DFT results

H at a vacancy of Ru near Ru on Al's site in cubic RuAl intermetallic (Pm-3m) was studied in r²SCAN + defect scattering theory (remark: not checked against measurements; it's magnetic in only some functionals), where its residual resistivity increase per at.% of defects, dilute limit equals 12.7 μΩ cm per at.%.